| Formula | Space group | System | Method | Remark | Result |
|---|---|---|---|---|---|
| fluorinated α-Al2O3(0001) with 10.2×10¹⁴ F/cm² | - | reaction Al(acac)* + 2 F* → Al vacancy + AlF2(acac)(g) at a top Al atom (originally bonded to 3 F and 3 O), reconstructed surface, 1.37 nm² cell | RPBE//r2SCAN+rVV10 | not checked against measurements; the starting site has a lower form; the surface has many rebuilt forms, and lower ones may exist | desorption energy of the etch product 2.55 eV |
| dissociative (e,2e) reaction of gas-phase Ge(SiCl3)Cl3 leading to neutral Ge(SiCl3)Cl2 and the Cl⁺ ion | - | - | ωB97M-V//ωB97X-D3(BJ) | not checked against measurements | thermochemical threshold energy at 0 K 16.81 eV |
| model native oxide of W: a-WO3, 4.1 OH nm⁻² | - | bis(tert-butylimido)bis(dimethylamido)molybdenum adsorbed, cell footprint 1.46 nm² | HSE06-D3(BJ)//r2SCAN+rVV10 | not checked against measurements; one patch of a glass that a learned potential made | molecular adsorption energy (negative if bound) -1.30 eV |
| initially unpassivated aluminum (111) surface with chlorine adsorbed to an areal density of 14.5 atoms/nm² | - | simulation cell with a 0.83 nm² cross-section parallel to the surface | rev-vdW-DF2//r2SCAN+rVV10 | a rebuilt layer, which a real surface needn't reach; r2SCAN+rVV10 missed its lab check on level shifts | work function 5.81 eV; change in work function from the unmodified surface 1.57 eV |
| InGaZnO4 | No. 10 | point defect S_O, ordered-cation model, O site with local environment In×3, Zn×1, mean 2.12 Å, N↑ − N↓ equivalent to 0 μB at q = +4 and 1 μB at q = +3 | HSE06 + one-dimensional multiphonon theory | it has rearranged away from the named sites; one charge is never the lowest (negative U); an unsure charge correction; from an extrapolated curve; other routes probably dominate; such values missed their lab check badly, and real capture can be far faster | direct multiphonon capture cross-section at 300 K (electron capture at charge +4) 5.7e-17 cm²; direct multiphonon capture cross-section at 150 K (electron capture at charge +4) 1.5e-18 cm²; direct multiphonon capture cross-section at 450 K (electron capture at charge +4) 2.9e-16 cm²; direct multiphonon capture coefficient at 300 K (electron capture at charge +4) 1.3e-09 cm³/s; activation energy of the capture cross-section near 300 K (electron capture at charge +4) 0.12 eV |
| CH4(ads) on dehydrated amorphous SiO2, 1.4 free OH per 100 Å², strained Si exposed | - | molecularly adsorbed at 0.69 per nm² | ωB97M-V//r2SCAN+rVV10 | the same calculation in r2SCAN+rVV10 missed its lab check; one small patch, and a learned potential made the glass; the surface is metastable, as it has a lower form | adsorption energy (negative if bound) -0.27 eV |
| gas-phase reaction SnF3Cl → SnF2Cl + F | - | - | r2SCAN-D4//PBE0-D3(BJ) | - | bond dissociation enthalpy at 298 K 441.3 kJ/mol |
| near-interface Si dangling-bond defect (two Ge neighbors, one O neighbor) in HfO2/SiO2/strained Si0.75Ge0.25(001) (lattice-matched in plane to Si) | - | 0.4 Å into the Si0.75Ge0.25 from interface 4, the lower (001) face of Si0.75Ge0.25 against SiO2, total charge 0, reaction: Si-H → bare Si + H on a nearby anion | RPBE | one path at one site in one model; the end is hardly a minimum; the products have a lower arrangement; the same calculation in HSE06 missed its lab check | reaction energy (final less initial state) 2.29 eV |
| Te diffusion along the Σ9 (221)[1-10] STGB in fcc Ag | - | - | RPBE | the same calculation in r2SCAN missed its lab check | segregation energy from its most stable site in bulk Ag (negative if bound) -0.27 eV |
| gas-phase dissociative attachment (e + W(CO)4(N2) → CO + W(CO)3(N2)⁻) | - | - | ωB97M-V//ωB97X-D3(BJ) | not checked against measurements | thermochemical threshold energy at 0 K 0.10 eV |
| gaseous Ni(O2CH) | - | name: (formato)nickel | ωB97M-V//ωB97X-D3(BJ) | not checked against measurements | vertical ionization energy 8.48 eV; adiabatic ionization energy 8.32 eV |
| an isolated pair of neutral Ne and Na atoms | - | lowest electronic state found, classical scattering by the repulsive part of the potential, by centre-of-mass energy | scalar-relativistic CCSD(T) | not checked against measurements | momentum-transfer cross section (at 100 eV) 2.27 Å²; momentum-transfer cross section (at 300 eV) 1.05 Å²; momentum-transfer cross section (at 1000 eV) 0.438 Å²; momentum-transfer cross section (at 3000 eV) 0.172 Å² |